crystal; system; method; remark; result
β-Si3N4(0001) slab terminated by 6.0 NH2 and 6.0 NH per square nanometer of surface; "surface N atom (bonded to 2 H and Si, and to Ga of the adsorbate; donating an H bond to N; level with the adsorbate-free surface's top heavy atom) beside intact adsorbed GaMe3, surface coverage 0.67 nm⁻²"; r²SCAN ΔSCF on r²SCAN+rVV10 geometries; its lab check passed, but had no case like this; "binding energy Eb of the nitrogen 1s level with respect to the vacuum level of the surface without adsorbates (calibrated to one measured line) 402.54 eV; N 1s binding energy shift relative to the substrate peak 2.12 eV; initial-state N 1s chemical shift referenced to the substrate signal 1.47 eV; final-state (screening) contribution to the N 1s binding energy shift from the substrate line 0.65 eV"
HfO2 (amorphous, 6.7 surface OH per nm²); N atom (bonded to 2 C and Zr, and to Hf of the surface) of intact adsorbed Zr(NMe2)4, surface coverage 0.84 nm⁻²; r²SCAN ΔSCF on r²SCAN+rVV10 geometries; "its lab check passed, but had no case like this; one small patch, and a learned potential made the glass; at best metastable, as a reacted form is lower; a bond of the surface opens"; binding energy Eb of the nitrogen 1s level with respect to the vacuum level of the surface without adsorbates (calibrated to one measured line) 402.81 eV
α-cristobalite SiO2(101) with 4.9 Q³ silanols/nm²; "N atom (in C12H34N4Zr; bonded to H, 2 C and Zr) of reacted Zr(NEtMe)4 (turned into C12H34N4Zr (with H2 from the slab, on O)), surface coverage 0.61 nm⁻²"; PBEsol ΔSCF on r²SCAN+rVV10 geometries; "its lab check passed, but had no case like this; other products may be lower"; binding energy Eb of the nitrogen 1s level with respect to the vacuum level of the surface without adsorbates (calibrated to one measured line) 405.68 eV
InGaZnO4 (amorphous, 6.9 surface OH per nm²); "N atom (bonded to 2 H and C, and to Ga of the surface; donating an H bond to O) of intact adsorbed aniline, surface coverage 0.86 nm⁻²"; HSE06 ΔSCF on r²SCAN+rVV10 geometries; "its lab check passed, but had no case like this; one small patch, and a learned potential made the glass; the surface is metastable, as it has a lower form"; binding energy Eb of the nitrogen 1s level with respect to the vacuum level of the surface without adsorbates (calibrated to one measured line) 405.14 eV
Ru(0001) slab with H adatoms in threefold fcc sites at full monolayer coverage; "N atom (bonded to 2 C and Zr; one of 3 alike) of intact adsorbed Zr(NMe2)4, surface coverage 0.99 nm⁻²"; r²SCAN ΔSCF on r²SCAN+rVV10 geometries; "its lab check passed, but had no case like this; partly dissociated, with a bond stretched by over 18%; a bond of the surface opens; the hole is probably overscreened in this small cell; a charge-transfer final state, so the main line may lie higher"; Fermi-referenced N 1s XPS binding energy calibrated to a single measured peak 397.53 eV
amorphous HfO2 on amorphous In3GaZn2O8; "added N atom (bonded to 1 H at 1.01 Å, 1 O at 1.43 Å, 1 Zn at 1.94 Å and 1 In at 2.12 Å; 2.0 Å into the amorphous In3GaZn2O8 from the interface) at N on O's site with added H (charge +2; 1.6 Å into the amorphous In3GaZn2O8 from the interface) in a stack"; PBEsol ΔSCF on HSE06 geometries; "atoms' shifts narrowly missed their lab check; one small model of the interface; includes a wider rearrangement of the stack; a lower structure may be missing"; energy of the N 1s core level below the valence band maximum (VBM) of amorphous In3GaZn2O8, calibrated to a single measured line 398.14 eV
clean Ir(111); "N atom (bonded to 2 C and Hf, and to Ir of the surface; one of 3 alike) of intact adsorbed HfCp(NMe2)3, surface coverage 0.98 nm⁻²"; RPBE ΔSCF on r²SCAN+rVV10 geometries; its lab check passed, but had no case like this; Fermi-referenced N 1s XPS binding energy calibrated to a single measured peak 398.89 eV
clean TiN(100) slab; "surface N atom (bonded to 2 Ti, and to N of the adsorbate; 1.1 Å above the adsorbate-free surface's top heavy atom) beside adsorbed atomic N, surface coverage 0.86 nm⁻²"; RPBE ΔSCF on r²SCAN+rVV10 geometries; "its lab check passed, but had no case like this; a bond of the surface opens"; "Fermi-referenced N 1s XPS binding energy calibrated to a single measured peak 397.10 eV; N 1s binding energy shift relative to the substrate peak -0.12 eV"
Si(100)-(2×1), with one OH and one H on each dimer, and every OH on the same side of the row; "N atom (in a molecule with no bond to the surface; bonded to 2 C and Si; accepting an H bond from O) of intact adsorbed SiMe3(NMe2), coverage 0.85 per nm²"; PBEsol ΔSCF on r²SCAN+rVV10 geometries; its lab check passed, but had no case like this; binding energy Eb of the nitrogen 1s level with respect to the vacuum level of the surface without adsorbates (calibrated to one measured line) 403.72 eV
monoclinic HfO2(010) slab contacted on both sides by TiN(001), with a surplus of 3.7 O atoms nm⁻²; "N atom (bonded to 5 Ti at 2.08 to 2.17 Å and 1 Al at 2.28 Å; bonded to the added Al; 2.1 Å into the electrode from the electrode's outer plane) at Al on Ti's site (in the electrode's outer plane) in a stack"; LAK ΔSCF on r²SCAN geometries; "atoms' shifts narrowly missed their lab check; one small model of the interface"; "XPS binding energy of N 1s with respect to the Fermi level, calibrated to a single experimental line 396.76 eV; ΔBE of N 1s (reference: mean line inside the electrode, defect absent) -0.34 eV"
a-HfO2/a-InGa3Zn2O8 stack; "added N atom (bonded to 1 O at 1.49 Å, 2 Ga at 1.97 Å and 1 In at 2.31 Å; 6.7 Å into the amorphous InGa3Zn2O8 from the interface) at an O vacancy with added N (charge +1; 6.7 Å into the amorphous InGa3Zn2O8 from the interface) in a stack"; r²SCAN ΔSCF on HSE06 geometries; "atoms' shifts narrowly missed their lab check; one small model of the interface; includes a wider rearrangement of the stack"; energy of the N 1s core level below the valence band maximum (VBM) of amorphous InGa3Zn2O8, calibrated to a single measured line 397.65 eV
clean Mo(110); N atom (bonded to 4 Mo of the surface) of reacted NF3 (split into N (on Mo) and 3 × F (on Mo)), surface coverage 0.89 nm⁻²; PBEsol ΔSCF on r²SCAN+rVV10 geometries; "its lab check passed, but had no case like this; other products may be lower"; Fermi-referenced N 1s XPS binding energy calibrated to a single measured peak 396.92 eV